Computed values

Calculations on In substituting for Pd in WPdNi6 in P4/mmm (1 in 4) with r²SCAN yield a density of states within about 0.4 eV of the Fermi level of 0.850 states/eV per atom.

With rVV10, we obtain for TiMo₂NbS₈ in Imm2, no. 44 a density of states within about 0.4 eV of the Fermi level of 0.282 states/eV per atom, a spin polarisation near the Fermi level of 19.46 % and a largest spin moment on one atom of 0.385 μB.

With r²SCAN+D3(BJ), we obtain for a neutral Se vacancy (site 2 of 3) in Hf2VS3Se3 in P1 (36-atom cell) a density of states within about 0.4 eV of the Fermi level of 0.203 states/eV per atom, a spin polarisation near the Fermi level of 95.29 %, a net spin moment of the cell of 6 μB and a largest spin moment on one atom of 1.850 μB.

Calculations on a Ni-on-Co substitution in full-Heusler MnCo₂Al (with 25% nickel) with GGA-PBEsol yield a density of states within about 0.4 eV of the Fermi level of 0.514 states/eV per atom, a spin polarisation near the Fermi level of 44.72 %, a net spin moment of the cell of 8.952 μB and a largest spin moment on one atom of 2.837 μB.

Calculations on a neutral Si monovacancy in RhPtSi in F4̄3m, no. 216 (supercell of 48 atoms) with DFT-LDA yield a density of states within about 0.4 eV of the Fermi level of 0.423 states/eV per atom.

Calculations on a neutral Hf monovacancy (site 3 of 3) in ScHf₅N₆ in C2/m, no. 12 (supercell of 36 atoms) with HSE yield a density of states within about 0.4 eV of the Fermi level of 0.177 states/eV per atom.

Calculations on MnFeAu₄Ag₁₂ in P1̄, no. 2 with HISS yield a density of states within about 0.4 eV of the Fermi level of 0.230 states/eV per atom, a spin polarisation near the Fermi level of -6.84 % and a largest spin moment on one atom of 4.625 μB.

Calculations on Sb substituting for Fe in L12 FePd3 in Pm-3m (11.1% Sb) with LDA (VWN) yield a density of states within about 0.4 eV of the Fermi level of 1.072 states/eV per atom, a spin polarisation near the Fermi level of -50.47 %, a net spin moment of the cell of 33.65 μB and a largest spin moment on one atom of 3.256 μB.

With GGA-PBEsol, we obtain for a Hf-on-Ti substitution (site 1 of 5) in TiAl (titanium monoaluminide) in P3m1, no. 156 (substitution level 1/20) a density of states within about 0.4 eV of the Fermi level of 0.863 states/eV per atom.

With GGA-PBEsol, we obtain for a Pt-on-Pd substitution (4-fold site) in Pd₂Si (dipalladium silicide) in P31m, no. 157 (substitution level 1/18) a density of states within about 0.4 eV of the Fermi level of 0.223 states/eV per atom.

With HSE12s, we obtain for a neutral Ca-on-Au antisite (3-fold site) in Ca₂Au₃Sn₂ in C2/m, no. 12 (supercell of 42 atoms) a density of states within about 0.4 eV of the Fermi level of 0.278 states/eV per atom.

Calculations on an O-on-C substitution (5-fold site) in Ti₂Al₂Hf₂C₅ in R3̄m, no. 166 (substitution level 1/15) with r²SCAN yield a density of states within about 0.4 eV of the Fermi level of 0.328 states/eV per atom.

With GGA-PBEsol, we obtain for a Si-on-C substitution in HfW₂C₂ in R3̄m, no. 166 (substitution level 1/14) a density of states within about 0.4 eV of the Fermi level of 0.422 states/eV per atom.

Calculations on LaNiBi in P6₃/mmc, no. 194 with HSE yield a density of states within about 0.4 eV of the Fermi level of 0.333 states/eV per atom.

Calculations on a Zr-on-vanadium substitution in paramontroseite vanadium(IV) oxide (substitution level 1/8) with GGA-PBEsol yield a density of states within about 0.4 eV of the Fermi level of 0.518 states/eV per atom, a spin polarisation near the Fermi level of 90.69 %, a net spin moment of the cell of 7 μB and a largest spin moment on one atom of 0.894 μB.

Calculations on MgCd3Ir4Rh4Al4 in P-43m with r²SCAN (remark: doubtful) yield a density of states within about 0.4 eV of the Fermi level of 0.328 states/eV per atom.

With r²SCAN+SOC, we obtain for Nb₂VCN₂ in P3m1, no. 156 a density of states within about 0.4 eV of the Fermi level of 0.416 states/eV per atom.

Calculations on Cd substituting for Al (12-fold site) in Co5Al6 in C2/m (1 in 18) with GGA-PBEsol yield a density of states within about 0.4 eV of the Fermi level of 0.491 states/eV per atom.

Calculations on TiTaNi₂AlSi₃ in Pmm2, no. 25 with DFT-LDA yield a density of states within about 0.4 eV of the Fermi level of 0.574 states/eV per atom.

With DFT-LDA, we obtain for HfTa₂TiSe₈ in Cm, no. 8 a density of states within about 0.4 eV of the Fermi level of 0.432 states/eV per atom.

With GGA-PBEsol, we obtain for an Ag-on-Pd substitution in BaPdZn₂ in Cmcm, no. 63 (substitution level 1/8) a density of states within about 0.4 eV of the Fermi level of 0.479 states/eV per atom.

With MVS, we obtain for a neutral interstitial Ne atom in Zr₃TiIn₃Se₈ in R3̄m, no. 166 (supercell of 30 atoms) a density of states within about 0.4 eV of the Fermi level of 0.562 states/eV per atom.

Calculations on a neutral O interstitial in Sr3Al2SnO9 in P-3m1 (45-atom cell) with HSE yield a density of states within about 0.4 eV of the Fermi level of 0.372 states/eV per atom.

Calculations on a neutral Al vacancy (site 1 of 5) in Ba2MgAl7 in P-4m2 (30-atom cell) with HSE yield a density of states within about 0.4 eV of the Fermi level of 0.330 states/eV per atom.

With DFT-LDA, we obtain for a neutral In-on-Co antisite in Zr₃Co₂In₃ in P31m, no. 157 (supercell of 24 atoms) a density of states within about 0.4 eV of the Fermi level of 0.585 states/eV per atom.

With PBEsol+U, we obtain for a Ce-on-Nb substitution (12-fold site) in Nb₅Se₄ in I4/m, no. 87 (substitution level 1/15) a density of states within about 0.4 eV of the Fermi level of 0.667 states/eV per atom.

With r²SCAN+D3(BJ)-ATM, we obtain for a neutral Al-on-Ti antisite (next to 6 Al, 4 Pd and 4 Ti) in Ti₃Pd₂Al₂ in R3̄m, no. 166 (supercell of 28 atoms) a density of states within about 0.4 eV of the Fermi level of 0.534 states/eV per atom, a spin polarisation near the Fermi level of 18.47 %, a net spin moment of the cell of 12.88 μB and a largest spin moment on one atom of 1.258 μB.

With HSE12s, we obtain for a P-on-C substitution (site 4 of 4) in Ta₄V₃C₇ in R3̄m, no. 166 (with 4.76% phosphorus) a density of states within about 0.4 eV of the Fermi level of 0.352 states/eV per atom.

Calculations on VRu₃ in Cmcm, no. 63 with vdW-DF3-opt2 yield a density of states within about 0.4 eV of the Fermi level of 1.166 states/eV per atom.

With HSE, we obtain for a Ni-on-Zn substitution in CaZnGe in P6₃/mmc, no. 194 (substitution level 1/8) a density of states within about 0.4 eV of the Fermi level of 0.197 states/eV per atom.

With r²SCAN, we obtain for Y₃Rh₉Sn₃Si₂ in P6̄2m, no. 189 a density of states within about 0.4 eV of the Fermi level of 0.270 states/eV per atom.

With r²SCAN+SOC, we obtain for an As-on-Ge substitution in ordered Pt₂Ge₀.₅Si₀.₅ in P4/mmm, no. 123 (substitution level 1/4) a density of states within about 0.4 eV of the Fermi level of 0.270 states/eV per atom.